{"compound": "Ba₇As₃", "space_group": "No. 186", "method": "r²SCAN+rVV10", "formation energy [eV per atom]": -1.01}
{"compound": "Sc₃Ir₄In", "space_group": "No. 166", "method": "DFT (r2SCAN)", "interband ε2 (0.5 eV)": 119, "interband ε2 (0.75 eV)": 92, "interband ε2 (1 eV)": 68, "interband ε2 (1.25 eV)": 42, "interband ε2 (1.5 eV)": 22, "interband ε2 (2 eV)": 15}
{"compound": "RaB₂H₆", "space_group": "No. 160", "method": "r²SCAN+rVV10", "electron density of states mass [m_e]": 4.3, "effective density of conduction states at 300 K [per cm³]": 2.2e+20, "distance to the next conduction band [eV]": 1.37, "hole mass [m_e]": 1.4, "hole density of states mass [m_e]": 2.5, "effective density of valence states at 300 K [per cm³]": 1e+20}
{"compound": "Li₂Pd₅Sn", "space_group": "No. 139", "method": "DFT (r2SCAN)", "resistivity times mean free path along worst axis [×10⁻¹⁶ Ω m²]": 20.6}
{"compound": "BaSr2In2", "space_group": "P4/mbm", "method": "DFT (r2SCAN)", "permittivity at 633 nm (ε1)": -11, "permittivity at 633 nm (ε2)": 9.8}
{"compound": "Pd₃Pt₂Cu", "space_group": "No. 123", "method": "DFT (r2SCAN)", "formation energy [eV per atom]": -0.06}
{"compound": "Cr₂MnGeN", "space_group": "No. 140", "method": "DFT (r2SCAN)", "elastic constant (C11) [GPa]": 261, "elastic constant (C12) [GPa]": 5.4, "elastic constant (C13) [GPa]": 73.0, "elastic constant (C33) [GPa]": 273, "elastic constant (C44) [GPa]": 44.0, "elastic constant (C66) [GPa]": 73.1}
{"compound": "RhInSn2", "space_group": "Cmcm", "method": "DFT (r2SCAN)", "mean Bader charge (Rh) [e]": -0.89, "mean Bader charge (In) [e]": 0.48, "mean Bader charge (Sn) [e]": 0.21}
{"compound": "Mn7AuN2", "space_group": "P4/mmm", "method": "DFT (r2SCAN)", "shear modulus [GPa]": 92.9, "Young's modulus [GPa]": 228, "Poisson ratio": 0.23, "density [g/cm³]": 7.93, "hydrostatic bulk modulus [GPa]": 138, "universal anisotropy index": 0.04}
{"compound": "Zr₃PdCu₂Al₃", "space_group": "No. 189", "method": "DFT (r2SCAN)", "electrons per atom (filled shells, Zr 4d)": 3.1, "band centre from the Fermi level (filled shells, Zr 4d) [eV]": -1.89, "electrons per atom (filled shells, Pd 4d)": 9.2, "band centre from the Fermi level (filled shells, Pd 4d) [eV]": -4.26, "electrons per atom (filled shells, Cu 3d)": 9.6, "band centre from the Fermi level (filled shells, Cu 3d) [eV]": -3.49}
{"compound": "NiSn(SO₄)₂", "space_group": "No. 12", "method": "r²SCAN+U", "mean spins with what they induce (Ni) [μB]": 2}
{"compound": "Y₃MnInS₇", "space_group": "No. 173", "method": "DFT (r2SCAN)", "hole mass (in the ab plane) [m_e]": 3.7, "hole mass (along c) [m_e]": 2.5}
{"compound": "Zr4Sb2AsP", "space_group": "P-3m1", "method": "DFT (r2SCAN)", "interband ε2 (3 eV)": 15, "interband ε2 (5 eV)": 9.4}
{"compound": "BaPd", "space_group": "No. 63", "method": "DFT (r2SCAN)", "electrons per atom (filled shells, Ba 5p)": 6.0, "band centre from the Fermi level (filled shells, Ba 5p) [eV]": -13.69, "electrons per atom (filled shells, Pd 4d)": 9.7, "band centre from the Fermi level (filled shells, Pd 4d) [eV]": -2.33}
{"compound": "Na₃PtRh₃O₈", "space_group": "No. 166", "method": "r²SCAN shifted to the HSE06 gap", "refractive index at long wavelengths": 2.30, "electronic permittivity": 5.27, "refractive index at 589 nm": 2.40, "birefringence at long wavelengths": 0.377, "birefringence at 589 nm": 0.440, "Abbe number": 15}
{"compound": "WMoTe3Se", "space_group": "P3m1", "method": "r²SCAN+rVV10", "volume [Å³ per atom]": 24.3}
{"compound": "La₂CuZn₁₆", "space_group": "No. 160", "method": "DFT (r2SCAN)", "states at the Fermi level per eV per atom of its element (La 5d)": 0.90, "states at the Fermi level per eV per atom of its element (La 4f)": 0.10, "states at the Fermi level per eV per atom of its element (Cu 3d)": 0.079, "states at the Fermi level per eV per atom of its element (Zn 3d)": 0.007}
{"compound": "MnRhZn4", "space_group": "Immm", "method": "DFT (r2SCAN)", "log moment slope with log volume": 0.39, "hydrostatic bulk modulus [GPa]": 132}
{"compound": "Zr4Ir3", "space_group": "R-3m", "method": "DFT (r2SCAN)", "plasma frequency [eV]": 4.31, "rms Fermi velocity [×10⁵ m/s]": 4.98, "resistivity times mean free path [×10⁻¹⁶ Ω m²]": 14.7, "lowest plasma frequency [eV]": 4.29, "highest plasma frequency [eV]": 4.36, "resistivity times mean free path along best axis [×10⁻¹⁶ Ω m²]": 14.3}
{"compound": "CsCuCo₂Cl₆", "space_group": "No. 15", "method": "r²SCAN+U+rVV10", "magnetic moment [μB per atom]": 0.00}
{"compound": "K₃Ag₂MnCl₉", "space_group": "No. 164", "method": "r²SCAN+U+rVV10", "largest spin moment within a sphere [μB]": 4.16}
{"compound": "CeHCl₂", "space_group": "No. 194", "method": "r²SCAN+rVV10", "band centre from the valence band top (filled shells, Cl 3p) [eV]": -4.33}
{"compound": "CaPt₄B", "space_group": "No. 191", "method": "DFT (r2SCAN)", "states at Fermi level with spin-orbit coupling [per eV per atom]": 0.44, "cohesive energy with spin-orbit coupling [eV/atom]": 5.50}
{"compound": "Mg2TiTaN4", "space_group": "P2/m", "method": "DFT (r2SCAN)", "electrons per atom (filled shells, Ti 3d)": 2.3, "band centre from the Fermi level (filled shells, Ti 3d) [eV]": -4.38, "electrons per atom (filled shells, Ta 5d)": 2.9, "band centre from the Fermi level (filled shells, Ta 5d) [eV]": -5.45, "electrons per atom (filled shells, N 2p)": 4.5, "band centre from the Fermi level (filled shells, N 2p) [eV]": -4.75}
{"compound": "C₃H₁₀N₂TeZn", "space_group": "No. 57", "method": "hybrid DFT (HSE06)", "theoretical band gap [eV]": 4.27}
{"compound": "YRu₂GaC", "space_group": "No. 63", "method": "DFT (r2SCAN)", "nearest neighbours (Ru–C) [Å]": 1.84, "nearest neighbours (Ru–Ga) [Å]": 2.52, "nearest neighbours (Y–C) [Å]": 2.71}
{"compound": "C12H12Ag2N8Zn", "space_group": "P-421c", "method": "hybrid DFT (HSE06)", "theoretical band gap [eV]": 4.97}
{"compound": "CuMn₂O₄", "space_group": "No. 74", "method": "r²SCAN+U", "log moment slope with log volume": 0.62, "hydrostatic bulk modulus [GPa]": 164, "measured": "CuMn2O4 (Fd-3m): bulk modulus = 198 GPa"}
{"compound": "TaVNiIr", "space_group": "No. 47", "method": "DFT (r2SCAN)", "electrons per atom (filled shells, Ir 5d)": 7.9, "band centre from the Fermi level (filled shells, Ir 5d) [eV]": -3.68}
{"compound": "Y₂CuFeO₆", "space_group": "No. 14", "method": "r²SCAN+U", "theoretical band gap [eV]": 0.84}
{"compound": "SrCoSeO₆", "space_group": "No. 5", "method": "r²SCAN+U", "bulk over shear modulus": 2.04, "longitudinal sound speed [km/s]": 6.41, "transverse sound speed [km/s]": 3.49, "mean sound speed [km/s]": 3.89, "Debye temperature [K]": 502, "minimum lattice thermal conductivity [W/(m K)]": 1.4}
{"compound": "Pd₂Au₃In₂", "space_group": "No. 12", "method": "DFT (r2SCAN)", "states at the Fermi level per eV per atom of its element (Pd 4d)": 0.19, "states at the Fermi level per eV per atom of its element (Au 5d)": 0.077, "states at the Fermi level per eV per atom of its element (In 5s)": 0.11, "states at the Fermi level per eV per atom of its element (In 5p)": 0.34}